First-principles data

| Compound | Space group | Method | Result |
|---|---|---|---|
| CdSnF6 | R-3 | DFT-PBE | CBM effective mass 0.54 m0 |
| ScYAlN3 | P3m1 | DFT-PBE | cell volume per atom 12 Å3/atom |
| PbSnO2 | P4/nmm | HSE06@PBE | calculated band gap Eg 1.3 eV |
| GeSi5C5Sn | Cm | DFT-PBEsol | cell volume per atom 13 Å3/atom |